isolated neutral Ta–Hg diatomic system, lowest electronic state found, spin-unrestricted
functional: scalar-relativistic LDA
remark: unlike r2SCAN's
net number of unpaired electrons at 0.8 Å: 3
net number of unpaired electrons at 2.2 Å: 3
net number of unpaired electrons at 2.4 Å: 3
net number of unpaired electrons at 2.6 Å: 3